Simulation summary

a-Si₃N₄ with 4.3 NH₂/nm² and 4.3 NH/nm², reaction C5H9O2* + H2O → tBuCOOH + OH* at a full inhibitor layer of pivalic acid (bound by tBuCOOH + NH2* → C5H9O2* + NH3; 3.4 per nm²), 1.16 nm² supercell | r2SCAN+rVV10 (remark: one patch of a glass that a learned potential made; the slab has a lower form) | net Bader charge of the reacting Si atom at the TS 3.21 e | net Bader charge of the reacting H atom at the TS 0.65 e